Calculated properties

Calculations on the (001) surface of Ag (Fm-3m) (6.2 Å film) with SCC-DFTB (tight binding) yield a density of states within about 0.2 eV of the Fermi energy of 0.425 states/eV per atom.

Calculations on the (11-20) surface plane of rhombohedral ordered SnSi1.5Ge1.5C (R3m) (7.5 Å thick layer) with DFT (LDA) yield a density of states within about 0.2 eV of the Fermi energy of 0.281 states/eV per atom.

With revPBE, we obtain for the (11-20) surface plane of hexagonal MoRu (P-6m2) (6.8 Å thick layer) a density of states within about 0.2 eV of the Fermi energy of 1.150 states/eV per atom.

Calculations on the (100) surface plane of tetragonal Ag2NiSn (P4/nmm) (8.3 Å thick layer) with DFT-PBE (remark: doubtful) yield a density of states within about 0.2 eV of the Fermi energy of 0.381 states/eV per atom.

With vdW-DF-cx, we obtain for a nanosheet of orthorhombic PbSiCSn (Pmm2) (2-layer) a density of states within about 0.2 eV of the Fermi energy of 0.273 states/eV per atom.

With DFT-PBE, we obtain for the (101) surface plane of tetragonal dinickel boride (I4/mcm) (6.4 Å thick layer) a density of states within about 0.2 eV of the Fermi energy of 0.660 states/eV per atom.

With DFT (r2SCAN), we obtain for the (100) surface of Mn2SiGe (P21) (9.2 Å film) a density of states within about 0.2 eV of the Fermi energy of 0.527 states/eV per atom, a spin polarisation near the Fermi level of -23.50 % and a largest local spin magnetic moment μ_spin of 3.229 Bohr magnetons.

With PBE+D3(BJ), we obtain for a nanosheet of monoclinic WReSe4 (Cm) (2-layer) a density of states within about 0.2 eV of the Fermi energy of 0.398 states/eV per atom.

With DFT (r2SCAN), we obtain for B33 ZrNi (Cmcm) a density of states within about 0.2 eV of the Fermi energy of 0.596 states/eV per atom and an average band velocity magnitude at E_F of 3.406 10⁵ m/s.

Calculations on the (001) surface of CdO (Fm-3m) (11.7 Å film) with DFT (LDA) yield a density of states within about 0.2 eV of the Fermi energy of 0.054 states/eV per atom.

Calculations on the (11-20) surface plane of L11 CuNi (8.7 Å thick layer) with DFT (LDA) yield a density of states within about 0.2 eV of the Fermi energy of 1.094 states/eV per atom.

Calculations on the (11-20) surface plane of trigonal Si2CGe (P3m1) (10.4 Å thick layer) with PW91 yield a density of states within about 0.2 eV of the Fermi energy of 0.177 states/eV per atom.

Calculations on the (101) surface plane of face-centered tetragonal indium (12.9 Å thick layer) with PBEsol+D3(BJ)+SOC yield a density of states within about 0.2 eV of the Fermi energy of 0.492 states/eV per atom.

Calculations on the (110) surface of CoAg2Cu (P4mm) (7.7 Å film) with DFT-PBE yield a density of states within about 0.2 eV of the Fermi energy of 0.704 states/eV per atom, a spin polarisation near the Fermi level of -62.09 % and a largest local spin magnetic moment μ_spin of 1.733 Bohr magnetons.

Calculations on B19 MoIr (Pmma) with vdW-DF-cx yield a density of states within about 0.2 eV of the Fermi energy of 0.691 states/eV per atom and an average band velocity magnitude at E_F of 5.655 10⁵ m/s.

Calculations on the (100) surface of NbMo (Cmmm) (11.3 Å film) with DFT-PBE yield a density of states within about 0.2 eV of the Fermi energy of 1.286 states/eV per atom.